Relaxed structures from a DFT study of one Cl atom on free-standing pristine graphene

They can include metastable forms, forms that only their symmetry keeps from distorting, and reference structures, such as a clean host or a free molecule. Many lattices were held, and may come from another functional. Learned potentials proposed many of the starting structures, and made any amorphous part.

A sheet (72 C and 1 Cl atoms, net moment 0.8 μB), relaxed in r2SCAN+rVV10:
73
Lattice="14.7365 0 0 -7.3683 12.7622 0 0 0 14" pbc="T T F"
C 1.228 0.724 5.555
C 3.683 0.725 5.562
C 6.139 0.726 5.56
C 8.596 0.726 5.559
C 11.053 0.725 5.558
C 13.508 0.724 5.553
C -0.001 1.433 5.558
C 2.454 1.434 5.56
C 4.911 1.435 5.562
C 7.368 1.435 5.559
C 9.824 1.435 5.559
C 12.28 1.434 5.557
C -0.001 2.85 5.563
C 2.455 2.852 5.563
C 4.911 2.852 5.562
C 7.368 2.853 5.56
C 9.824 2.853 5.56
C 12.28 2.852 5.561
C -1.229 3.561 5.563
C 1.227 3.561 5.564
C 3.683 3.561 5.563
C 6.139 3.562 5.561
C 8.596 3.562 5.561
C 11.052 3.561 5.561
C -1.229 4.979 5.562
C 1.227 4.979 5.563
C 3.684 4.979 5.563
C 6.14 4.98 5.562
C 8.595 4.98 5.562
C 11.052 4.979 5.562
C -2.457 5.689 5.562
C -0.001 5.688 5.562
C 2.455 5.689 5.562
C 4.912 5.689 5.562
C 7.367 5.689 5.563
C 9.823 5.689 5.563
C -2.458 7.107 5.562
C 0 7.107 5.561
C 2.457 7.107 5.562
C 4.912 7.107 5.562
C 7.368 7.108 5.563
C 9.823 7.107 5.563
C -3.686 7.816 5.563
C -1.229 7.816 5.561
C 1.228 7.816 5.561
C 3.684 7.816 5.562
C 6.14 7.817 5.562
C 8.595 7.817 5.563
C -3.687 9.235 5.563
C -1.229 9.235 5.56
C 1.228 9.234 5.56
C 3.686 9.235 5.561
C 6.141 9.235 5.559
C 8.594 9.235 5.561
C -4.914 9.944 5.562
C -2.458 9.944 5.561
C -0.001 9.943 5.559
C 2.456 9.944 5.56
C 4.913 9.944 5.56
C 7.367 9.941 5.559
C -4.914 11.362 5.557
C -2.458 11.361 5.56
C 0 11.361 5.559
C 2.456 11.361 5.558
C 4.913 11.362 5.554
C 7.368 11.361 5.572
C -6.139 12.072 5.556
C -3.686 12.07 5.56
C -1.229 12.07 5.56
C 1.228 12.07 5.559
C 3.684 12.07 5.556
C 6.137 12.072 5.553
Cl 7.351 11.548 8.447

A sheet (72 C and 1 Cl atoms, net moment 0.8 μB), relaxed in r2SCAN+rVV10:
73
Lattice="14.7365 0 0 -7.3683 12.7622 0 0 0 14" pbc="T T F"
C 1.224 0.71 5.548
C 11.052 0.71 5.542
C 13.506 0.711 5.546
C -0.003 1.419 5.543
C 12.278 1.419 5.539
C 12.279 2.835 5.549
C 4.91 11.344 5.54
C 7.366 11.344 5.544
C -6.145 12.053 5.548
C 3.683 12.053 5.543
C 6.137 12.052 5.548
C 3.681 0.709 5.562
C 6.138 0.709 5.566
C 8.595 0.709 5.559
C 2.451 1.417 5.557
C 4.909 1.418 5.566
C 7.366 1.418 5.564
C 9.824 1.417 5.553
C -0.003 2.835 5.551
C 2.453 2.836 5.561
C 4.909 2.836 5.567
C 7.367 2.836 5.566
C 9.823 2.836 5.558
C -1.231 3.545 5.556
C 1.224 3.545 5.559
C 3.681 3.545 5.566
C 6.137 3.545 5.569
C 8.594 3.545 5.565
C 11.051 3.545 5.557
C -1.23 4.962 5.564
C 1.225 4.963 5.565
C 3.682 4.963 5.568
C 6.138 4.963 5.569
C 8.594 4.964 5.567
C 11.05 4.963 5.564
C -2.459 5.672 5.566
C -0.003 5.672 5.567
C 2.453 5.672 5.568
C 4.909 5.673 5.569
C 7.366 5.673 5.569
C 9.822 5.672 5.567
C -2.459 7.09 5.569
C -0.003 7.09 5.569
C 2.454 7.09 5.568
C 4.909 7.091 5.567
C 7.366 7.091 5.567
C 9.822 7.09 5.568
C -3.687 7.799 5.568
C -1.231 7.799 5.569
C 1.225 7.8 5.568
C 3.681 7.8 5.565
C 6.137 7.801 5.565
C 8.593 7.8 5.565
C -3.687 9.218 5.566
C -1.23 9.217 5.569
C 1.226 9.218 5.565
C 3.682 9.218 5.558
C 6.138 9.218 5.557
C 8.593 9.218 5.56
C -4.916 9.927 5.561
C -2.459 9.926 5.567
C -0.002 9.926 5.566
C 2.454 9.927 5.559
C 4.91 9.928 5.55
C 7.365 9.928 5.552
C -4.916 11.345 5.557
C -2.46 11.345 5.566
C -0.002 11.345 5.564
C 2.456 11.346 5.553
C -3.688 12.054 5.562
C -1.231 12.053 5.566
C 1.226 12.054 5.559
Cl 6.046 12.752 8.461

A sheet (72 C and 1 Cl atoms, net moment 0.8 μB), relaxed in r2SCAN+rVV10:
73
Lattice="14.7365 0 0 -7.3683 12.7622 0 0 0 14" pbc="T T F"
C 1.226 0.708 5.546
C 11.053 0.708 5.543
C 13.508 0.711 5.54
C -0.003 1.417 5.541
C 9.825 1.417 5.548
C 12.281 1.417 5.539
C -0.002 2.835 5.545
C 9.824 2.836 5.55
C 12.28 2.835 5.544
C -1.229 3.545 5.547
C 11.052 3.545 5.548
C 3.684 9.218 5.548
C 6.139 9.219 5.548
C 8.595 9.218 5.548
C -4.914 9.927 5.549
C 2.455 9.927 5.549
C 4.911 9.928 5.544
C 7.367 9.928 5.544
C -4.914 11.344 5.547
C 2.456 11.344 5.546
C 4.909 11.343 5.542
C 7.369 11.343 5.543
C -6.143 12.052 5.543
C 1.227 12.053 5.55
C 3.684 12.052 5.541
C 3.682 0.708 5.553
C 6.139 0.709 5.555
C 8.596 0.708 5.551
C 2.452 1.417 5.551
C 4.91 1.418 5.555
C 7.368 1.417 5.554
C 2.454 2.836 5.553
C 4.911 2.836 5.556
C 7.368 2.836 5.555
C 1.226 3.545 5.55
C 3.682 3.545 5.555
C 6.139 3.545 5.556
C 8.596 3.545 5.553
C -1.229 4.963 5.551
C 1.227 4.963 5.553
C 3.683 4.963 5.556
C 6.139 4.963 5.556
C 8.595 4.963 5.554
C 11.052 4.963 5.551
C -2.457 5.672 5.552
C -0.001 5.672 5.552
C 2.455 5.672 5.555
C 4.911 5.673 5.556
C 7.367 5.673 5.555
C 9.823 5.672 5.553
C -2.457 7.09 5.553
C -0.001 7.09 5.553
C 2.455 7.09 5.554
C 4.911 7.091 5.554
C 7.367 7.091 5.553
C 9.823 7.09 5.553
C -3.685 7.799 5.553
C -1.229 7.799 5.553
C 1.227 7.8 5.553
C 3.683 7.8 5.552
C 6.139 7.802 5.552
C 8.595 7.8 5.551
C -3.685 9.217 5.552
C -1.229 9.217 5.554
C 1.227 9.217 5.552
C -2.457 9.926 5.553
C -0.001 9.926 5.553
C -2.458 11.344 5.554
C -0.001 11.344 5.553
C -3.686 12.053 5.552
C -1.229 12.053 5.554
C 6.139 12.054 5.558
Cl 6.135 12.061 8.461

A sheet (72 C and 1 Cl atoms, net moment 0.8 μB), relaxed in r2SCAN+rVV10:
73
Lattice="14.7365 0 0 -7.3683 12.7622 0 0 0 14" pbc="T T F"
Cl 6.14 12.228 5.547
C 1.225 0.701 8.441
C 3.682 0.701 8.427
C 6.139 0.701 8.423
C 8.596 0.701 8.428
C 11.053 0.701 8.441
C -0.003 1.41 8.447
C 2.452 1.409 8.431
C 4.91 1.41 8.423
C 7.368 1.41 8.423
C 9.825 1.409 8.431
C 12.281 1.41 8.447
C -0.002 2.828 8.435
C 2.454 2.828 8.426
C 4.911 2.828 8.422
C 7.368 2.828 8.422
C 9.824 2.828 8.427
C 12.28 2.828 8.435
C -1.229 3.537 8.431
C 1.226 3.537 8.427
C 3.682 3.537 8.423
C 6.139 3.537 8.422
C 8.596 3.537 8.423
C 11.052 3.537 8.428
C -1.229 4.955 8.424
C 1.227 4.955 8.424
C 3.683 4.955 8.424
C 6.139 4.956 8.424
C 8.595 4.956 8.424
C 11.052 4.955 8.424
C -2.457 5.665 8.423
C -0.001 5.664 8.423
C 2.454 5.665 8.424
C 4.911 5.666 8.425
C 7.367 5.665 8.425
C 9.823 5.665 8.424
C -2.457 7.082 8.423
C -0.001 7.082 8.423
C 2.455 7.083 8.426
C 4.911 7.083 8.431
C 7.367 7.083 8.431
C 9.823 7.083 8.427
C -3.685 7.792 8.426
C -1.229 7.792 8.423
C 1.227 7.792 8.425
C 3.683 7.792 8.432
C 6.139 7.794 8.435
C 8.595 7.793 8.432
C -3.686 9.21 8.428
C -1.229 9.21 8.424
C 1.227 9.21 8.428
C 3.684 9.211 8.439
C 6.139 9.211 8.443
C 8.595 9.211 8.439
C -4.914 9.919 8.434
C -2.458 9.918 8.426
C -0.001 9.918 8.425
C 2.455 9.919 8.435
C 4.911 9.921 8.448
C 7.367 9.921 8.448
C -4.915 11.337 8.438
C -2.458 11.336 8.426
C 0 11.337 8.426
C 2.456 11.337 8.437
C -6.143 12.045 8.447
C -3.686 12.045 8.43
C -1.229 12.045 8.424
C 1.228 12.045 8.43
C 3.684 12.045 8.447
C 6.139 12.046 8.44
C 13.508 0.704 8.452
C 4.91 11.336 8.452
C 7.369 11.336 8.453

A sheet (72 C and 1 Cl atoms, net moment 0.8 μB), relaxed in r2SCAN+rVV10:
73
Lattice="14.7365 0 0 -7.3683 12.7622 0 0 0 14" pbc="T T F"
Cl -6.141 12.054 5.548
C 3.682 0.708 8.446
C 6.138 0.708 8.437
C 8.595 0.709 8.433
C 11.052 0.708 8.436
C 13.509 0.708 8.446
C 0.001 1.417 8.45
C 2.453 1.417 8.45
C 4.909 1.417 8.439
C 7.366 1.417 8.433
C 9.824 1.417 8.433
C 12.282 1.417 8.439
C -0.001 2.835 8.443
C 2.455 2.835 8.444
C 4.91 2.836 8.436
C 7.367 2.836 8.432
C 9.824 2.836 8.432
C 12.281 2.836 8.436
C -1.229 3.544 8.438
C 1.227 3.544 8.441
C 3.682 3.545 8.438
C 6.138 3.545 8.433
C 8.595 3.545 8.431
C 11.052 3.545 8.433
C -1.229 4.963 8.435
C 1.227 4.963 8.436
C 3.683 4.962 8.435
C 6.139 4.963 8.433
C 8.595 4.964 8.432
C 11.052 4.963 8.433
C -2.457 5.672 8.434
C -0.001 5.672 8.435
C 2.455 5.672 8.434
C 4.911 5.672 8.433
C 7.367 5.673 8.433
C 9.823 5.673 8.433
C -2.457 7.09 8.435
C -0.001 7.09 8.434
C 2.455 7.09 8.434
C 4.911 7.09 8.434
C 7.367 7.091 8.436
C 9.824 7.091 8.436
C -3.685 7.8 8.438
C -1.229 7.799 8.435
C 1.227 7.799 8.433
C 3.683 7.799 8.434
C 6.139 7.8 8.438
C 8.595 7.802 8.438
C -3.686 9.218 8.444
C -1.229 9.217 8.437
C 1.227 9.217 8.434
C 3.683 9.217 8.436
C 6.14 9.218 8.443
C 8.595 9.219 8.445
C -2.458 9.927 8.441
C -0.001 9.926 8.435
C 2.455 9.926 8.434
C 4.912 9.927 8.44
C 7.367 9.928 8.449
C -2.458 11.344 8.444
C -0.002 11.344 8.435
C 2.456 11.344 8.435
C 4.912 11.344 8.443
C -6.141 12.053 8.436
C -1.23 12.053 8.439
C 1.227 12.053 8.434
C 3.684 12.053 8.438
C 6.14 12.052 8.449
C 1.227 0.711 8.451
C -4.913 9.928 8.45
C -4.911 11.343 8.452
C 7.365 11.343 8.45
C -3.686 12.052 8.45
